- (11-20) MoW6 surface in R-3, no. 148, 17.9 Å film: MACE-MPA-0 (machine-learned potential) surface energy per unit area 3.53 J/m^2
- CuInSe2 (copper indium diselenide) in Pmn2_1, no. 31, (100) surface plane, 8.3 Å film: PBE+D3(BJ) (remark: doubtful: it includes the strain energy of another functional's geometry) surface energy per unit area 0.49 J/m^2
- (100) Al2Ru surface in I4/mmm, no. 139, 4.7 Å film: MACE-MPA-0+D3(BJ) (machine-learned potential) surface energy per unit area 2.91 J/m^2
- HfSe2 (hafnium diselenide) in P2_1/c, no. 14, (001) surface plane, 16.2 Å film: DFT (LDA) (remark: doubtful: it includes the strain energy of another functional's geometry) surface energy per unit area 0.82 J/m^2
- (11-20) PtFeSi4 surface in R-3m, no. 166, 5.7 Å film: DFT (PBEsol) (remark: doubtful) surface energy per unit area 1.62 J/m^2
- Sc2AlN3 in C2/m, (001) surface, 17.7 Å film: DFT (PBE) surface energy per unit area 1.89 J/m^2
- Ni2Ge in Pnma, (001) surface, 7.3 Å film: DFT (PBE) surface energy per unit area 1.55 J/m^2
- (10-10) ordered Zr0.5Ti0.5 surface in P-3m1, no. 164, 10.5 Å film: DFT (PBEsol) surface energy per unit area 1.88 J/m^2
- (11-20) GaInAsSb surface in R3m, no. 160, 4.4 Å film: DFT (r2SCAN) surface energy per unit area 0.33 J/m^2
- (010) β-tungsten diphosphide surface, 22.2 Å film: DFT (PBE) (remark: doubtful: it includes the strain energy of another functional's geometry) surface energy per unit area 1.39 J/m^2
- (110) face-centered cubic palladium surface, 5.5 Å film: SevenNet-l3i5 (machine-learned potential) surface energy per unit area 1.31 J/m^2; vs experiment: Pd (fcc, Fm-3m): mean surface energy = 2.1 J/m²
- MnSb (manganese antimonide) in P6_3/mmc, no. 194, (11-20) surface plane, 4.0 Å film: DFT (PBEsol) surface energy per unit area 0.93 J/m^2
- (010) GeSi2N4 surface in P2_1/m, no. 11, 7.4 Å film: SevenNet-0 (machine-learned potential) surface energy per unit area 2.32 J/m^2
- (11-20) ordered GaP0.6As0.4 surface in R3m, no. 160, 4.0 Å film: PET-MAD-S 1.6 (machine-learned potential) surface energy per unit area 0.63 J/m^2
- (010) Hg3Cd2Se2Te3 surface in Cm, no. 8, 6.9 Å film: PBE+D4 (remark: doubtful: it includes the strain energy of another functional's geometry) surface energy per unit area 0.34 J/m^2
- (001) NiPd3 surface in C2/c, no. 15, 6.6 Å film: EAM (force field) surface energy per unit area 1.52 J/m^2
- (001) rock-salt yttrium monoselenide surface in Fm-3m, no. 225, 11.4 Å film: optB86b-vdW (remark: doubtful: it includes the strain energy of another functional's geometry) surface energy per unit area 0.61 J/m^2
- ZrTi4N5 in I4/m, (001) surface, 6.5 Å film: DFT (r2SCAN) (remark: doubtful: it includes the strain energy of another functional's geometry) surface energy per unit area 1.38 J/m^2
- (010) ordered NiGe0.5Si0.5 surface in P2_1/m, no. 11, 5.0 Å film: PET-OMat-S (machine-learned potential) surface energy per unit area 1.46 J/m^2
- (10-10) wurtzite cadmium selenide surface, 3.7 Å film: DFT (PBEsol) surface energy per unit area 0.27 J/m^2
- WC-type NbN in P-6m2, (11-20) surface, 7.4 Å film: RPBE (remark: doubtful: it includes the strain energy of another functional's geometry) surface energy per unit area 2.62 J/m^2
- (111) Ir3V surface in Pm-3m, no. 221, 8.8 Å film: DFT (PBEsol) surface energy per unit area 2.87 J/m^2
- (110) AlGaSc2N4 surface in P4/mmm, no. 123, 8.7 Å film: SCAN (remark: doubtful: it includes the strain energy of another functional's geometry) surface energy per unit area 1.06 J/m^2
- (001) δ′-dititanium nitride surface, 4.4 Å film: DFT (PBEsol) surface energy per unit area 1.96 J/m^2